reaction Ir(Me-amd)(CO)2* → Ir(CH3NC(CH3)NCH2)(CO)2* + H* on Ir(111) precovered with 6.2 CH3 per nm², 1.61 nm² cell, Me-amd: N,N'-dimethylacetamidinate / optB88-vdW//rev-vdW-DF2 (remark: the same calculation in rev-vdW-DF2 missed its lab check on clean surfaces' barriers) / forward barrier Ea,fwd, referenced to the adsorbed reactant: 1.00 eV / transition-state energy relative to the gas-phase reactant: -0.80 eV / transition-state destabilisation relative to the clean surface, both energies referenced to the gas (positive = less stable): 2.04 eV